r²SCAN gives ordered GaP0.875As0.125 (space group P3m1) an E_form of -0.5 eV per atom. HSE06 gives B2Al4Sb5As (space group P3m1) an aggregate shear-wave velocity V_S of 3.034 km s⁻¹ and a Debye temperature Θ_D from the average sound velocity of 345.3 K. LC-ωPBE gives GaAlBAs3 (space group P3m1) (under biaxial strain of +1.5% in the (0001) plane) a calculated minimum vertical band gap of 5.618 eV. r²SCAN gives B8 MgTe ((11-20)-plane biaxial strain: +3%, cell clamped out of plane) (remark: without LO-TO splitting) a maximum zone-center phonon frequency (no LO-TO splitting) of 287 1/cm. SevenNet-l3i5+D3(BJ) (machine-learned potential) predicts that CuC2N3 (space group Cmcm) (+2% biaxial strain in the (010) plane) (remark: doubtful: it relaxed to a cell whose proportions differ from the given one's by over 8%) has a strain energy of 1.414 meV per atom and a mean in-plane normal stress in the tension-positive convention of 1.024 GPa. PBEsol predicts that HfTiBS (space group R3m) has a mean density of states in a window of roughly ±0.2 eV centred on E_F of 0.467 states/eV per atom, an average electron speed at the Fermi level of 3.752 10⁵ m/s, a Voigt–Reuss–Hill shear modulus of 114.4 GPa, a Young's modulus (Voigt–Reuss–Hill average) of 276.6 GPa, an elastic stiffness constant C11 of 286.3 GPa and an elastic stiffness constant C12 of 88.67 GPa. r2SCAN+rVV10 gives SnCdZnO3 (space group P-3m1) a mean density of states in a window of roughly ±0.4 eV centred on E_F of 0.076 states/eV per atom. HSE06 predicts that CuAgAl2O4 (space group I-4) has a calculated bandgap energy of 1.6 eV. PET-OMat-S (machine-learned potential) gives MgLu2Ag (space group Fm-3m) a lowest Γ-point phonon frequency excluding acoustic modes (imaginary reported as negative) of 68.24 1/cm. rVV10 predicts that GeVTe3 (space group R-3) has a V/N of 29 Å³ per atom. SevenNet-l3i5 (machine-learned potential) gives CaGeO3 perovskite (space group Pnma) (+1% uniaxial strain along [001], other dimensions held) a strain energy of 0.974 meV per atom and a uniaxial stress σ (positive in tension) of 2.869 GPa. HSE12s+SOC gives Zr2NiAs4 (space group P-4m2) a mean density of states in a window of roughly ±0.2 eV centred on E_F of 0.270 states/eV per atom. r²SCAN predicts that Ca3Ta2O8 (space group R-3m) (remark: without LO-TO splitting) has a maximum zone-center phonon frequency (no LO-TO splitting) of 923 1/cm. r²SCAN predicts that Na2Sn2O5 (space group C2/m) has a calculated bandgap energy of 1.8 eV. PET-OMAD-S (machine-learned potential) predicts that RbBeP (space group P-6m2) has a V/N of 22 Å³ per atom. r²SCAN gives ordered Sr0.8Ba0.2O (space group I4/mmm) (remark: without LO-TO splitting) a maximum zone-center phonon frequency (no LO-TO splitting) of 448 1/cm.